| Compound | Case | Method | Remark | Segregation energy from the film's middle (negative if favorable) [eV per Y] |
|---|---|---|---|---|
| substrate-free Hf0.5Zr0.5O2 film with a thickness of 6 cation layers, cut parallel to the (111) plane of the polar Pca21 crystal | P along c, Hf/Zr alternating planes, 1×2, +P face capped with 2 OH⁻ and −P face with 2 H⁺, 2×Y_Hf and 1×V_O per 91 Å² cell, dopants in the topmost cation layer at the H⁺-capped −P face | PBEsol on r2SCAN+rVV10 geometries | the same calculation in r2SCAN+rVV10 missed its lab check; includes a lasting rearrangement of the host | -1.234 |